First-principles data

## GaAl₂B₃N₆ (Cm, no. 8), under uniaxial strain of +1.5% in the [100] direction
SevenNet-0+D3(BJ) (machine-learned potential) results
volume per atom: 8 Å³/atom

## HfTiO4 (P4/nbm)
hybrid DFT (HSE06) results
calculated VBM–CBM gap: 4.7 eV
experiment: HfTiO4 (orthorhombic, Pbcn): optical gap 3.42 eV (film, annealed, indirect allowed transition, XPS Hf:Ti 0.38:0.62, optical absorption)

## beta-GaS (P63/mmc), -0.75% uniaxial strain along [1-100]
PBE+D3(BJ) results
lowest q = 0 optical phonon frequency ν_opt (minus sign if imaginary): 20.63 cm-1
⟨ε∞⟩: 6.502
n∞ (orientational average): 2.550
experiment: unstrained GaS (P63/mmc): refractive index 2.715 (at 633 nm); unstrained GaS (hexagonal, P63/mmc): electronic permittivity 6.7 (in the basal plane)

## MoB (I41/amd), -1.2% biaxial strain in the (110) plane
DFT (LDA) results
strain along the (110) plane normal: 0.660 %

## Sn₄ZrGe₃ (P3m1, no. 156)
SevenNet-l3i5 (machine-learned potential) results
volume per atom: 30 Å³/atom

## Fe3NiSi8 (Pmmm)
DFT-PBE results
formation energy: -0.2 eV per atom

## EuSrVO₄ (I4mm, no. 107), under uniaxial strain of -2% in the [100] direction
PET-OMat-S (machine-learned potential) results
elastic strain energy: 1.698 meV/atom
uniaxial normal stress (compression negative): -2.348 GPa

## Na4MgCd (I422)
PET-OMAD-S (machine-learned potential) results
lowest q = 0 optical phonon frequency ν_opt (minus sign if imaginary): 59.84 cm-1